Calculated properties

Al(C2H5)Cl2* → AlCl2* + C2H5* on Al/Ru-terminated RuAl(110) / harmonic transition-state theory on rev-vdW-DF2 (remark: this method missed its lab check on barriers) / log₁₀ of the forward rate constant kf (s⁻¹) at 200 °C: 8.6 / log₁₀ of the forward rate constant kf (s⁻¹) at 300 °C: 9.3 / log₁₀ of the forward rate constant kf (s⁻¹) at 400 °C: 9.9 / log10 of the backward rate constant in site⁻¹ s⁻¹ at 300 °C and unit coverages: 9.4 / log10 γ at 300 °C, γ = reaction probability per gas-surface collision: 0.0